formula & case & theory & remark & calculated mean energy of the majority-spin Te p level in the gap above the valence band edge [eV] & calculated E − E$_V$ at the bottom of the majority-spin Te p gap level [eV] & calculated top of the majority-spin Te p level in the gap above the valence band edge [eV] & occupancy of the majority-spin Te p level in the band gap [%] & fraction of the majority-spin Te p in-gap state localized on Te [%] \\
\hline
P63mc AlN containing 1.3×10²¹ cm⁻³ of Te_N substitutional defects (2.78% of N sites) & periodic neutral dopants, r2SCAN lattice of the undoped material, dopant site symmetry m, SOC not included & LAK on r2SCAN geometries & not checked against measurements; the valence band edge is ill-defined & 0.60 & 0.35 & 1.05 & 100 & 40 \\